First-principles data

Compound	System	Method	Remark	Result
bcc-W(110)/rs-TiN(111)/bcc-W(110) with an N-terminated, 7-atomic-layer TiN film	bottom-up, matched 10:9:10 in-plane cells, ≤ 1.3% lattice strain, aligned close-packed directions	r²SCAN	an idealized interface	interplanar separation across the TiN/upper W interface 1.25 Å; closest N-W approach between the TiN and the upper W 2.07 Å; closest Ti-W approach between the TiN and the upper W 2.90 Å
the hcp Ru(0001) / 6 atomic planes of rock-salt TiN(001) / hcp Ru(0001) junction	listed from the bottom up, matched at 16:11:16 surface cells, strained by up to 2.1%, each crystal's close-packed rows turned from the last one's by 4° then 4°	r²SCAN	an idealized interface; a lower structure may exist	interplanar separation across the TiN/upper Ru interface 2.24 Å; closest N-Ru approach between the TiN and the upper Ru 2.16 Å; closest Ti-Ru approach between the TiN and the upper Ru 2.42 Å
the C11b WSi2(110) / 4 atomic planes of hcp Ru(0001) / C11b WSi2(110) junction	listed from the bottom up, matched at 1:3:1 surface cells, strained by up to 2.5%, close-packed rows parallel	r²SCAN	an idealized interface; a lower structure may exist	interlayer spacing (between the lower WSi2 and the Ru) 2.17 Å; shortest Si–Ru bond length across the WSi2(bottom)/Ru interface 2.35 Å; shortest W–Ru bond length across the WSi2(bottom)/Ru interface 2.69 Å